Computed values

Calculations on the aqueous oxidation of the Si-Si bond of SiF3-SiH2PH2 (a cluster model of phosphorus-doped silicon) by H2O2 (explicit solvation by 3 extra waters, 1 molar etchant, oxidation in more than one elementary step) with PBE0-D3(BJ)/SMD//B3LYP-D4 (remark: this method missed its lab check; in ωB97M-V/SMD it lies below a neighboring minimum, so is no barrier from that side) yield a G(TS2) − G(separated reactants) for H transfer at 25 °C of 27.9 kJ mol⁻¹.

Calculations on the aqueous cleavage of the Si-N bond of Si(SiH3)3-NHSiH3 (a cluster model of silicon-rich nitride) by HF with H3O⁺ (microsolvated by 3 additional H2O, c(preassociated etchant) = 1 mol/L, associative path) with r²SCAN-D4/SMD//B3LYP-D4 (remark: this method missed its lab check; no saddle was found, so a constrained structure stands in for it) yield a Gibbs free energy of TS2 (Si–N bond cleavage) relative to the separated reactants at 25 °C of 12.9 kJ mol⁻¹.

With LC-ωPBE-D3(BJ)/SMD//B3LYP-D4, we obtain for the aqueous reaction of H2O2 with Ge(OH)F2-GeH3 (a model cluster for germanium) that oxidizes the Ge–Ge bond (explicit solvation by 3 extra waters, 1 molar etchant, oxidation in more than one elementary step) (remark: this method missed its lab check; in ωB97M-V/SMD it lies below a neighboring minimum, so is no barrier from that side) a G(TS2) − G(separated reactants) for H transfer at 25 °C of 52.0 kJ mol⁻¹.

Calculations on the wet-etch step in which HF and H3O⁺ in water jointly break the W-O bond of the WO3 cluster model WO2(OH)-OWO2OH (pathway with the new ligand coordinating to the metal first, 3 additional explicit waters, preformed etchant complex at 1 mol/L) with PBE0-D3(BJ)/SMD//B3LYP-D4 (remark: this method missed its lab check; no saddle was found, so a constrained structure stands in for it; includes the metal's uptake of water; the metal may hold too few waters; forms with a further bridge, which can be much lower, were left out) yield a Gibbs free energy of TS2 (W–O bond cleavage) relative to the separated reactants at 25 °C of 9.9 kJ mol⁻¹.

Calculations on the aqueous oxidation of the Si-P bond of SiH2(OH)-PH2 (a cluster model of phosphorus-doped silicon) by H2O2 (3 further explicit waters, etchant at 1 mol/L, multistep oxidation) with r²SCAN-D4/SMD//B3LYP-D4 (remark: this method missed its lab check; in ωB97M-V/SMD it lies below a neighboring minimum, so is no barrier from that side) yield a free energy of the second transition state (2 hydrogen transfers) with respect to the isolated reactants at 25 °C of 59.0 kJ mol⁻¹.

Calculations on hydrolytic Si–N scission mediated by aqueous H3PO4 in a Si(NHSiH3)2F-NHSiH3 cluster representing silicon nitride (3 added explicit waters, c(etchant) = 1 mol/L, along the associative path) with ωB97M-V/C-PCM//B3LYP-D4 (remark: this method missed its lab check) yield a G(TS2) − G(separated reactants) for H transfer at 25 °C of 41.4 kJ mol⁻¹.

Calculations on the aqueous-phase oxidation of Ga(OH)2(H2O)-PH2 (a model cluster for GaP) with Br2 at the Ga-P bond (explicit solvation by 3 extra waters, 1 molar etchant, oxidation in more than one elementary step) with ωB97M-V/C-PCM//B3LYP-D4 (remark: this method missed its lab check; no saddle was found, so a constrained structure stands in for it; includes the metal's uptake of water; the metal may hold too few waters) yield a Gibbs free energy of TS2 (Ga–P bond cleavage) relative to the separated reactants at 25 °C of -165.3 kJ mol⁻¹.

Calculations on cleavage of the Hf–O bond of HfF3–OSi(OH)3, a molecular model of hafnium silicate, by H2O2 in aqueous solution with retention of the O–O linkage (plus 3 explicit H2O, etchant conc. 1 M, route beginning with attachment of the incoming group to the metal) with ωB97M-V/SMD//B3LYP-D4 (remark: this method missed its lab check; includes the metal's uptake of water; the metal may hold too few waters; forms with a further bridge, which can be much lower, were left out) yield a free energy of the second transition state (2 hydrogen transfers) with respect to the isolated reactants at 25 °C of -43.9 kJ mol⁻¹ and a ΔG‡ for Hf-O bond cleavage via TS3 measured from the separated reactants at 25 °C of -43.0 kJ mol⁻¹.

Calculations on the aqueous oxidation of the Si-H bond of Si(OH)3-H by H2O2 with F⁻ (3 additional explicit water molecules, 1 M preassociated etchant, stepwise oxidation) with ωB97M-V/C-PCM//B3LYP-D4 (remark: this method missed its lab check; probably too high, as this functional overestimates saddles with a long O-O bond) yield a G_rel of TS2 (H–O formation + Si–H scission + O–O scission + H transfer, 25 °C, zero at isolated reactants) of 93.0 kJ mol⁻¹.

Calculations on the aqueous cleavage of the Mo-O bond of MoO2(OH)-OMoO2OH (a cluster model of MoO3) by oxalic acid (3 further explicit waters, etchant at 1 mol/L, a path on which the metal first binds the new group) with ωB97M-V/SMD//B3LYP-D4 (remark: this method missed its lab check; no saddle was found, so a constrained structure stands in for it; includes the metal's uptake of water; the metal may hold too few waters; forms with a further bridge, which can be much lower, were left out) yield a free energy of the second transition state (formation of the Mo–O bond) relative to the isolated reactants at 25 °C of 19.8 kJ mol⁻¹.

Calculations on the aqueous cleavage of the Sn-O bond of Sn(OH)3-OSn(OH)3 (a cluster model of SnO2) by F⁻ (6 further explicit waters, etchant at 1 mol/L, a path on which the metal first binds the new group) with ωB97M-V/C-PCM//B3LYP-D4 (remark: this method missed its lab check; no saddle was found, so a constrained structure stands in for it; includes the metal's uptake of water; the metal may hold too few waters; forms with a further bridge, which can be much lower, were left out) yield a Gibbs free energy of TS2 (Sn–O bond cleavage) relative to the separated reactants at 25 °C of -116.4 kJ mol⁻¹.

Calculations on the aqueous cleavage of the Ta-O bond of TaO(OH)2-OTaO(OH)2 (a cluster model of Ta2O5) by HF2⁻ (no further explicit waters, etchant at 1 mol/L, a path on which the metal first binds the new group) with ωB97M-V/C-PCM//B3LYP-D4 (remark: this method missed its lab check; in ωB97M-V/SMD it lies below a neighboring minimum, so is no barrier from that side; includes the metal's uptake of water; the metal may hold too few waters; with so few waters the separated reactants lie too high, so the etchant seems too reactive; forms with a further bridge, which can be much lower, were left out) yield a G_rel of the second TS (H transfer and Ta–F bond formation, 25 °C, zero at the isolated reactants) of -70.8 kJ mol⁻¹.

With r²SCAN-D4/SMD//B3LYP-D4, we obtain for acidic Ge–N hydrolysis of GeF3-NH2 (oxidized Ge nitride surface cluster) with H3O⁺(aq) (3 added explicit waters, c(etchant) = 1 mol/L, along the associative path) (remark: this method missed its lab check; in ωB97M-V/SMD it lies below a neighboring minimum, so is no barrier from that side) a G(TS2) − G(separated reactants) for H transfer at 25 °C of -5.5 kJ mol⁻¹.

With LC-ωPBE-D3(BJ)/SMD//B3LYP-D4, we obtain for the aqueous cleavage of the Si-Ge bond of Si(GeH3)3-GeH3 (a cluster model of SiGe) by NH2O⁻ (3 further explicit waters, etchant at 1 mol/L, associative path) (remark: this method missed its lab check; no saddle was found, so a constrained structure stands in for it) a Gibbs free energy of TS2 (Si–Ge bond cleavage) relative to the separated reactants at 25 °C of 53.9 kJ mol⁻¹.

With LC-ωPBE-D3(BJ)/SMD//B3LYP-D4, we obtain for Si–Br bond cleavage by F⁻ in SiH2(SiH3)–Br (a cluster model of halogen-etched silicon) in aqueous solution (3 added explicit waters, c(etchant) = 1 mol/L, along the associative path) (remark: this method missed its lab check; no saddle was found, so a constrained structure stands in for it) a Gibbs free energy of TS2 (Si–Br bond cleavage) relative to the separated reactants at 25 °C of -21.4 kJ mol⁻¹.

Calculations on the aqueous cleavage of the Si-O bond of SiF3-OSn(OH)3 (a cluster model of a silicate of Sn) by acid hydrolysis with H3O⁺ (3 further explicit waters, etchant at 1 mol/L, associative path) with r²SCAN-D4/SMD//B3LYP-D4 (remark: this method missed its lab check; a structure keeps a stray imaginary mode; includes the metal's uptake of water; the metal may hold too few waters; forms with a further bridge, which can be much lower, were left out) yield a free energy of the second transition state (2 hydrogen transfers) with respect to the isolated reactants at 25 °C of -4.1 kJ mol⁻¹.

With LC-ωPBE-D3(BJ)/SMD//B3LYP-D4, we obtain for the aqueous cleavage of the Al-O bond of Al(OH)2(H2O)-OSi(OH)3 (a cluster model of a silicate of Al) by acetic acid (3 further explicit waters, etchant at 1 mol/L, a path on which the metal first binds the new group) (remark: this method missed its lab check; in ωB97M-V/SMD it lies below a neighboring minimum, so is no barrier from that side; includes the metal's uptake of water; the metal may hold too few waters; forms with a further bridge, which can be much lower, were left out) a G(TS2) − G(separated reactants) for H transfer at 25 °C of -7.3 kJ mol⁻¹.

With LC-ωPBE-D3(BJ)/SMD//B3LYP-D4, we obtain for the aqueous cleavage of the Ge-Ge bond of Ge(OGeH3)3-GeH3 (a cluster model of germanium under its native oxide) by F⁻ (3 further explicit waters, etchant at 1 mol/L, associative path) (remark: this method missed its lab check; no saddle was found, so a constrained structure stands in for it) a Gibbs free energy of TS2 (Ge–Ge bond cleavage) relative to the separated reactants at 25 °C of 155.0 kJ mol⁻¹.

With ωB97M-V/SMD//B3LYP-D4, we obtain for the oxidation of the Si–Sn bond in the SiGeSn cluster model SiH3-SnH3 by HO2⁻ in water (explicit solvation by 3 extra waters, 1 molar etchant, oxidation in more than one elementary step) (remark: this method missed its lab check; no saddle was found, so a constrained structure stands in for it; in ωB97M-V/SMD it lies below a neighboring minimum, so is no barrier from that side) a Gibbs free energy of TS2 (Si–Sn bond cleavage) relative to the separated reactants at 25 °C of 17.2 kJ mol⁻¹.

With PBE0-D3(BJ)/SMD//B3LYP-D4, we obtain for the B-O bond-breaking reaction in wet etching of borosilicate glass (modeled as a B(OH)2-OSi(OH)3 cluster) by aqueous HF (2 added explicit waters, c(etchant) = 1 mol/L, along the associative path) (remark: this method missed its lab check; in ωB97M-V/SMD it lies below a neighboring minimum, so is no barrier from that side) a G(TS2) − G(separated reactants) for H transfer at 25 °C of 32.3 kJ mol⁻¹.

Calculations on the bond-cleaving attack of water, assisted by H3PO4, on the Si–O bond of the SiON cluster model Si(OH)3-OSi(NH2)3 in the aqueous phase (3 added explicit waters, c(etchant) = 1 mol/L, along the associative path) with r²SCAN-D4/SMD//B3LYP-D4 (remark: this method missed its lab check; in ωB97M-V/SMD it lies below a neighboring minimum, so is no barrier from that side) yield a free energy of the second transition state (2 hydrogen transfers) with respect to the isolated reactants at 25 °C of 49.8 kJ mol⁻¹ and a ΔG‡ for Si-O bond cleavage via TS3 measured from the separated reactants at 25 °C of 52.1 kJ mol⁻¹.

Calculations on the reaction in which HF cleaves the Nb–N bond of NbO(OH)2-NHNbO(OH)2, a model fragment of an oxidised niobium nitride surface, in an aqueous medium (plus 3 explicit H2O, etchant conc. 1 M, route beginning with attachment of the incoming group to the metal) with PBE0-D3(BJ)/SMD//B3LYP-D4 (remark: this method missed its lab check; in ωB97M-V/SMD it lies below a neighboring minimum, so is no barrier from that side; includes the metal's uptake of water; the metal may hold too few waters; forms with a further bridge, which can be much lower, were left out) yield a G(TS2) − G(separated reactants) for H transfer at 25 °C of -40.8 kJ mol⁻¹.

With LC-ωPBE-D3(BJ)/SMD//B3LYP-D4, we obtain for the aqueous-phase oxidation of Cd(OH)(H2O)2-SeH (a model cluster for CdSe) with Br2 at the Cd-Se bond (explicit solvation by 3 extra waters, 1 molar etchant, oxidation in more than one elementary step) (remark: this method missed its lab check; no saddle was found, so a constrained structure stands in for it; in ωB97M-V/SMD it lies below a neighboring minimum, so is no barrier from that side; includes the metal's uptake of water; the metal may hold too few waters) a Gibbs free energy of TS2 (Br–Br bond cleavage) relative to the separated reactants at 25 °C of -55.1 kJ mol⁻¹.

With ωB97M-V/C-PCM//B3LYP-D4, we obtain for Ge–O bond cleavage in Ge(OH)-OGeOH (a cluster model of GeO) by H3PO4 in aqueous solution (3 added explicit waters, c(etchant) = 1 mol/L, along the associative path) (remark: this method missed its lab check; in ωB97M-V/SMD it lies below a neighboring minimum, so is no barrier from that side) a G(TS2) − G(separated reactants) for H transfer at 25 °C of -23.0 kJ mol⁻¹.

Calculations on the aqueous cleavage of the Sc-N bond of Sc(OH)2(H2O)-NHSc(OH)2(H2O) (a cluster model of ScN) by HF2⁻ (3 further explicit waters, etchant at 1 mol/L, a path on which the metal first binds the new group) with r²SCAN-D4/SMD//B3LYP-D4 (remark: this method missed its lab check; includes the metal's uptake of water; the metal may hold too few waters; forms with a further bridge, which can be much lower, were left out) yield a Gibbs energy of TS II relative to the separated reactants, Sc–F bond formation and Sc–O bond cleavage, 25 °C of -77.9 kJ mol⁻¹ and a ΔG‡ for Sc-N cleavage with H transfer via TS3 measured from the separated reactants at 25 °C of -95.4 kJ mol⁻¹.

With ωB97M-V/C-PCM//B3LYP-D4, we obtain for Si-Ge bond oxidation in SiGe (modeled as a Si(OH)3-Ge(GeH3)3 cluster) by peracetic acid (PAA) in aqueous solution (explicit solvation by 3 extra waters, 1 molar etchant, oxidation in more than one elementary step) (remark: this method missed its lab check; in ωB97M-V/SMD it lies below a neighboring minimum, so is no barrier from that side) a G(TS2) − G(separated reactants) for H transfer at 25 °C of 58.9 kJ mol⁻¹.

Calculations on the aqueous cleavage of the Ge-Si bond of Ge(OH)2-Si on an edge of a ten-atom cage cut from silicon and capped with H, as on a (100) face, with Si elsewhere (a cluster model of SiGe) by OH⁻ (3 added explicit waters, c(etchant) = 1 mol/L, along the associative path) with r²SCAN-D4/SMD//B3LYP-D4 (remark: this method missed its lab check; no saddle was found, so a constrained structure stands in for it) yield a Gibbs free energy of TS2 (Ge–Si bond cleavage) relative to the separated reactants at 25 °C of 51.0 kJ mol⁻¹.

With PBE0-D3(BJ)/SMD//B3LYP-D4, we obtain for the aqueous cleavage of the Ge-H bond of GeH3-H by OH⁻ with N(CH3)4⁺ (microsolvated by 3 additional H2O, c(preassociated etchant) = 1 mol/L, associative path) (remark: this method missed its lab check; no saddle was found, so a constrained structure stands in for it) a Gibbs free energy of TS2 (Ge–H bond cleavage) relative to the separated reactants at 25 °C of 114.2 kJ mol⁻¹.

Calculations on the aqueous cleavage of the Ge-Ge bond of Ge(GeH3)2(OH)-GeH3 (a cluster model of germanium) by NH2O⁻ (3 further explicit waters, etchant at 1 mol/L, associative path) with PBE0-D3(BJ)/SMD//B3LYP-D4 (remark: this method missed its lab check; no saddle was found, so a constrained structure stands in for it) yield a Gibbs free energy of TS2 (Ge–Ge bond cleavage) relative to the separated reactants at 25 °C of 70.6 kJ mol⁻¹.

Calculations on the Si-N bond-breaking reaction in wet etching of silicon nitride by aqueous HF plus H3O⁺ (cluster model Si(NH2)3-NHSiF3) (microsolvated by 3 additional H2O, c(preassociated etchant) = 1 mol/L, associative path) with PBE0-D3(BJ)/SMD//B3LYP-D4 (remark: this method missed its lab check; in ωB97M-V/SMD it lies below a neighboring minimum, so is no barrier from that side) yield a free energy of the second transition state (2 hydrogen transfers) with respect to the isolated reactants at 25 °C of -68.9 kJ mol⁻¹.

Calculations on the aqueous cleavage of the Ge-Ge bond of GeH(GeH3)2-GeH3 (a cluster model of germanium) by acid hydrolysis with H3O⁺ (1 M etchant, +3 explicit H2O, dissociative route) with LC-ωPBE-D3(BJ)/SMD//B3LYP-D4 (remark: this method missed its lab check; no saddle was found, so a constrained structure stands in for it) yield a free energy of the second transition state (formation of the Ge–O bond) relative to the isolated reactants at 25 °C of 149.5 kJ mol⁻¹.

With PBE0-D3(BJ)/SMD//B3LYP-D4, we obtain for the aqueous-phase hydrolysis of the Ge-Se linkage by H3O⁺ in the GeH2(OH)-SeGeH3 cluster representing GeSe (3 added explicit waters, c(etchant) = 1 mol/L, along the associative path) (remark: this method missed its lab check; the vibrations don't confirm a saddle; probably too high, as the hydronium must stay beside the bond) a free energy of the second transition state (formation of the Ge–O bond) relative to the isolated reactants at 25 °C of 101.2 kJ mol⁻¹.